DFT results

SrAu2Sn intermetallic in P6_3/mmc, hexagonal
functional: r²SCAN
average volume per atom: 25 A^3/atom